DFT results

* tetragonal LaOF, neutral missing oxygen atom (v$_{O}$), 24-atom cell, from the pure elements: SevenNet-0+D3(BJ) (machine-learned potential) energy of formation 7.52 eV
* TiVO$_{4}$ (Cmmm, orthorhombic), neutral missing oxygen atom (Va$_{O}$) (next to 2 Ti and 1 V), 24-atom cell, from the pure elements: WC (remark: doubtful: it includes the strain energy of another functional's geometry) energy of formation 4.44 eV
* Mg$_{3}$H$_{4}$O$_{5}$ (P$\bar{3}$m1, trigonal), neutral missing hydrogen atom (v$_{H}$) (site 2 of 2), 48-atom cell, from the pure elements: PBE+D3(BJ) energy of formation 2.94 eV
* GaAl3N2As2 (R3m), neutral As-on-Al antisite (site 3 of 3), 32-atom cell, from the pure elements: MACE-MPA-0 (machine-learned potential) energy of formation 3.58 eV
* rhombohedral BaTiO3 (R3m), neutral Ba vacancy, 35-atom cell, from the pure elements: GGA-PBE energy of formation 8.60 eV
* ScInN2 (R-3m), neutral Sc vacancy, under -2% of biaxial strain in the (0001) plane ({111} on the underlying cubic axes), 28-atom cell, from the pure elements: PET-OMat-S (machine-learned potential) energy of formation 8.20 eV
* GeSi$_{2}$ (Imm2, orthorhombic), neutral germanium on the silicon site (Ge$_{Si}$) (next to 4 Si), 30-atom cell, Si-rich: PET-OMat-S (machine-learned potential) energy of formation 0.00 eV
* Hf$_{2}$ZrTiO$_{8}$ (I$\bar{4}$, tetragonal), neutral hydrogen in an interstitial position (H$_{i}$), 24-atom cell, from the pure elements: LDA (remark: doubtful: it includes the strain energy of another functional's geometry) energy of formation 1.62 eV
* Sr2CrVO6 (Fm-3m), neutral B interstitial, 40-atom cell, from the pure elements: GGA-PBE (remark: doubtful) energy of formation 0.70 eV
* Ba$_{2}$CuO$_{2}$Se (P4/mmm, tetragonal), neutral native barium interstitial (Ba$_{i}$), 24-atom cell, from the pure elements: PET-OMat-S (machine-learned potential) energy of formation 1.33 eV
* β-MoB2 (R-3m), neutral H interstitial, 24-atom cell, Mo-rich: GGA-PBE energy of formation 1.03 eV
* W$_{2}$MoSi$_{6}$ (C222, orthorhombic), neutral missing tungsten atom (v$_{W}$), 36-atom cell, from the pure elements: r²SCAN (remark: doubtful: it includes the strain energy of another functional's geometry) energy of formation 2.60 eV
* 15R-SiC (R3m), neutral C interstitial, 40-atom cell, Si-rich: GGA-PBE energy of formation 7.00 eV
* cobalt blue (CoAl$_{2}$O$_{4}$), neutral missing aluminum atom (v$_{Al}$), 28-atom cell, from the pure elements: GGA-PBEsol (remark: doubtful) energy of formation 7.45 eV
* SnPbSSe (R3m, rhombohedral), neutral tin on the lead site (Sn$_{Pb}$), 28-atom cell, from the pure elements: optB88-vdW (remark: doubtful: it includes the strain energy of another functional's geometry) energy of formation 0.16 eV
* BaSrTi$_{2}$O$_{6}$ (Imm2, orthorhombic), neutral missing titanium atom (v$_{Ti}$), 30-atom cell, from the pure elements: r²SCAN (remark: doubtful: it includes the strain energy of another functional's geometry) energy of formation 15.67 eV
* Re$_{2}$C (P6$_{3}$/mmc, hexagonal), neutral missing rhenium atom (v$_{Re}$), 24-atom cell, C-rich: r²SCAN energy of formation 4.54 eV
* WTe$_{2}$, neutral tungsten on the tellurium site (W$_{Te}$) in a sheet, 36-atom cell, Te-rich: GGA-PBE energy of formation 4.71 eV
* alpha-Si$_{3}$N$_{4}$, neutral silicon on the nitrogen site (Si$_{N}$) (site 4 of 4), 28-atom cell, Si-rich: MACE-MPA-0 (machine-learned potential) energy of formation 4.20 eV
* Al3PAs2 (P3m1), neutral Al vacancy (next to 3 As and 1 P), 24-atom cell, from the pure elements: r²SCAN (remark: doubtful: it includes the strain energy of another functional's geometry) energy of formation 4.62 eV
* Pt$_{6}$Ge$_{2}$Si (P31m, trigonal), neutral platinum on the germanium site (Pt$_{Ge}$), 27-atom cell, from the pure elements: LDA energy of formation 1.86 eV
* Sc$_{2}$CO (P$\bar{6}$m2, hexagonal), neutral missing scandium atom (v$_{Sc}$) (next to 2 C and 3 O), 32-atom cell, from the pure elements: GGA-PBE energy of formation 5.16 eV
* V$_{2}$Mo$_{8}$Ge$_{3}$Si$_{3}$ (C2, monoclinic), neutral missing molybdenum atom (Va$_{Mo}$) (9-fold site), 32-atom cell, from the pure elements: r²SCAN energy of formation 1.56 eV
* WGeSi (Cm, monoclinic), neutral missing silicon atom (v$_{Si}$) (next to 5 Ge and 5 W), 36-atom cell, from the pure elements: PET-MAD-S 1.6 (machine-learned potential) energy of formation 1.20 eV
* HfSnS$_{4}$ (P$\bar{3}$m1, trigonal), neutral sulfur on the tin site (S$_{Sn}$), 24-atom cell, from the pure elements: PBE+D3(BJ) energy of formation 2.79 eV
* In$_{2}$Ga$_{2}$Se$_{3}$Te (P3m1, trigonal), neutral missing selenium atom (v$_{Se}$) (site 2 of 3), 32-atom cell, from the pure elements: optB86b-vdW (remark: doubtful: it includes the strain energy of another functional's geometry) energy of formation 2.63 eV
* TaW$_{3}$S$_{8}$ (Pmm2, orthorhombic), neutral missing tungsten atom (v$_{W}$) (site 3 of 3), 24-atom cell, from the pure elements: r2SCAN+D3(BJ) energy of formation 6.55 eV
* NbMoSe$_{4}$ (P$\bar{6}$m2, hexagonal), neutral molybdenum on the selenium site (Mo$_{Se}$) (next to 3 Mo), 24-atom cell, from the pure elements: LDA (remark: doubtful: it includes the strain energy of another functional's geometry) energy of formation 4.72 eV
* HgZn3Se2Te2 (Pmm2), neutral Te vacancy (next to 2 Hg and 2 Zn), 32-atom cell, from the pure elements: GGA-PBEsol energy of formation 1.37 eV
* trigonal GeSb$_{4}$Te$_{7}$, neutral antimony on the tellurium site (Sb$_{Te}$) (site 2 of 4), 36-atom cell, from the pure elements: PBE+D2 (remark: doubtful: it includes the strain energy of another functional's geometry) energy of formation 0.53 eV
* ScNi$_{2}$ (Fd$\bar{3}$m, cubic), neutral scandium on the nickel site (Sc$_{Ni}$), 24-atom cell, Ni-rich: MACE-MPA-0 (machine-learned potential) energy of formation 3.05 eV
* WMoP2Cl2 (P3m1), neutral P vacancy (next to 3 W), 24-atom cell, from the pure elements: PET-OMat-S (machine-learned potential) (remark: doubtful: it includes the strain energy of another functional's geometry) energy of formation 1.80 eV